Simulation summary

Calculations on AgCuZnSnO4 (I-4, tetragonal) with DFT-HSE06 yield a calculated energy gap of 0.0 eV.